Simulation summary

rev-vdW-DF2 run on Ir(CH2CCH2)(CO)3* fragmentation step giving Ir(CO)3* + CH2CCH2* on an Ir(111) slab (remark: this method missed its lab check; a lower path, on which other bonds change too, may exist) finished: activation energy from the adsorbed reactant = 0.92 eV
HSE06 run on Zn-Ti co-doped wurtzite Al0.67Sc0.33N with 8.33% Zn and 8.33% Ti on the cation sites, zero stress, single Al24Sc16Ti4Zn4N48 SQS, monodomain state (remark: not checked against measurements; functionals disagree widely) finished: piezoelectric constant e33 = 2.99 C m⁻²
B2GP-PLYP-D3(BJ)//ωB97X-D3(BJ) run on gaseous Nb(NtBu)Br3, name: tribromo(tert-butylimido)niobium (remark: not checked against measurements) finished: vertical ionization energy = 9.80 eV, adiabatic ionization energy (AIE) = 9.34 eV, electron affinity (vertical) = 1.08 eV, adiabatic electron affinity = 1.62 eV, vertical detachment energy of the anion = 1.95 eV
ωB97M-V//ωB97X-D3(BJ) run on the gas-phase dissociative electron attachment e⁻ + PhCF3 → Ph + CF3⁻, parent molecule: trifluoromethylbenzene (remark: not checked against measurements) finished: thermodynamic threshold energy at 0 K = 2.97 eV
RPBE ΔSCF on r2SCAN+rVV10 geometries run on bare Cu(111), N atom (bonded to H and 2 C) of intact adsorbed imidazole, coverage 1.14 per nm² (remark: not checked against measurements; the hole is probably overscreened in this small cell; a charge-transfer final state, so the main line may lie higher) finished: core-level N 1s binding-energy shift (relative to N bonded to H and 2 C in gaseous imidazole, after adding the adsorbate-free surface's work function) = -0.40 eV
r²SCAN run on β-trisilicon tetranitride, Ge_N, nitrogen site having 3 silicon neighbours, mean distance 1.74 Å, excess of spin-up over spin-down worth 1 μB at charge -2 and 0 μB at charge -3 (remark: it has rearranged away from the named sites; one charge is never the lowest (negative U); this method missed its lab check) finished: charge-state transition level (-3/-2) referenced to the VBM = 4.53 eV, charge-state transition level (-3/-2) under the CBM = 0.46 eV
r²SCAN run on SiGe:Ga (F-43m, N_Ga = 2.2×10²⁰ cm⁻³, 0.926% of Ge sites), long-range-ordered alloy, regularly spaced neutral dopants, constrained to the pristine r2SCAN cell, no SO coupling (remark: not checked against measurements) finished: depth of EF below the valence-band edge for rigid undoped-host bands with the same hole count = 0.137 eV, rigid-band density of states at the Fermi level of the undoped host at the same hole concentration = 2.5e+21 per eV per cm³
r2SCAN+rVV10 on rescaled r2SCAN geometries run on IrAl (Pm-3m, no. 221), Cl_i, P_HCl = P_H2 = 1 bar, solid solution only, compounds not considered (remark: not checked against measurements; the real crystal is probably full of vacancies, unlike this ideal one; the small cell strains the interstitial, raising its energy) finished: base-10 logarithm of the solid solubility of chlorine at 100 °C in atoms per matrix atom = -131.9, base-10 logarithm of the solid solubility of chlorine at 400 °C in atoms per matrix atom = -75.3, base-10 logarithm of the solid solubility of chlorine at 800 °C in atoms per matrix atom = -48.9
ωB97M-V/SMD//B3LYP-D4 run on first intermediate species in the mechanism by which H2PO4⁻ splits the Hf–O linkage of Hf(OH)3–OHf(OH)3 (a molecular cluster model of HfO2) in water, 3 further explicit waters, etchant at 1 mol/L, a path on which the metal first binds the new group; at this point: with the bond whole and a new group other than water on the metal finished: Wiberg bond order between the central Hf and the leaving O = 0.88, IAO atomic charge at the Hf centre = 1.71 e, leaving O atom charge (IAO) = -0.84 e
PBEsol + harmonic transition-state theory on rescaled r2SCAN geometries and vibrations run on purple gold (Fm-3m, no. 225), Cl_i diffusion, p(Cl2) = 1 bar, dilute-solution approximation, compound formation neglected (remark: not checked against measurements; the barrier differs much at the rougher settings that chose the path; reaching this path from the most stable site may cost more) finished: base-10 logarithm of the permeability in atoms per meter per second at 100 °C = -14.9, base-10 logarithm of the permeability in atoms per meter per second at 400 °C = -0.2, base-10 logarithm of the permeability in atoms per meter per second at 800 °C = 6.6
ωB97M-V//PBE0-D3(BJ) run on gas-phase reaction cyclo[CH2CH2CH2CH2CH2] → cyclo[CH2CH2CH2CH2CH] + H finished: ΔH_298K of reaction = 399.3 kJ mol⁻¹
r2SCAN+rVV10 run on antipolar Pbca polymorph of HfO2 co-substituted with yttrium (12.5% of metal sites) and silicon (6.25% of metal sites) and compensated by oxygen vacancies (3.12% of oxygen sites), zero stress, one Hf26Y4Si2O62 special quasirandom structure (SQS) (remark: not checked against measurements) finished: shortest cell edge in the pseudocubic setting = 5.025 angstrom, intermediate axis length of the pseudocubic unit cell = 5.057 angstrom, longest pseudocubic lattice constant = 5.257 angstrom
rev-vdW-DF2//r2SCAN+rVV10 run on surface-fluorinated wurtzite ZnO(10-10), θ(F) = 11.9 nm⁻², reaction Zn(tfac)* + F* + Htfac(g) → Zn(tfac)2* + HF(g) (tfac = trifluoroacetylacetonate) at a top Zn atom (originally bonded to 4 F and 1 O), A = 1.34 nm² per surface cell (remark: not checked against measurements; the surface is metastable, as it has a lower form) finished: ligand uptake energy (negative = exothermic) = -0.29 eV
HSE06 run on an O vacancy with added 2 F near the interface of amorphous HfO2 on amorphous In2O3, 0.6 Å into the amorphous In2O3 from interface 1 (remark: one site in one model; shallow levels aren't counted) finished: preferred charge state for a Fermi level at the valence band top of amorphous In2O3 = 2 e, stable defect charge for the Fermi level at the bottom of the conduction band of amorphous In2O3 = 0.00 e
a mean-field microkinetic model on RPBE//rev-vdW-DF2 (worse than guessing on published processes) run on NiSi2 thermal ALD with alternating Ni(CH2CHCH2)2 and Si3H8 pulses, Ni(CH2CHCH2)2 first, on Si-terminated NiSi2(111), doses: 10 Pa for 2 s then 100 Pa for 10 s, with 5 s purges (remark: this model missed its lab check; growth from the precursor alone may be false; the model has no sink for the precursor's carbon, so any that stays limits growth; saturation is unsure, as dense layers rebuild the surface; unlimited, CVD-like growth from an endless supply of gas, off the film's composition, with solid C favoured) finished: net Ni growth per cycle at 300 °C = 12 atoms/nm², net Si growth per cycle at 300 °C = 0.00 atoms/nm²
RPBE//rev-vdW-DF2 run on NH3_ads on nickel (111) (remark: the same calculation in rev-vdW-DF2 missed its lab check) finished: adsorption energy, with more negative values meaning stronger binding = -0.47 eV